Calculated properties

- CuAlSe₂(101)/AgGaS₂(101) heterojunction, fit 3: r²SCAN+rVV10 with dielectric-dependent hybrid r²SCAN band edges (remark: this method missed its lab check) valence offset (film less substrate) 0.52 eV, conduction offset (film less substrate) 0.43 eV
- Bi in place of Ge at the interface of NiGe(101) on Ge(111), 1.79×10¹⁴ per cm²: HSE (remark: an idealized interface; the same calculation in r2SCAN failed its lab check) energy relative to the main interface site (in place of Ge, in the interior of Ge) 1.39 eV, energy relative to the main interface site (in place of Ge, in the third atomic layer of Ge) 0.95 eV, energy relative to the main interface site (in place of Ge, in the first atomic layer of NiGe) 0.00 eV, energy relative to the main interface site (in place of Ge, in the interior of NiGe) 0.95 eV